r2SCAN run on LiAcO2 (Cmcm) finished: ΔE(VB1–VB2) = 0.20 eV
r2SCAN run on Ca2ZnAsN (P21/m) finished: ΔE(VB1–VB2) = 0.58 eV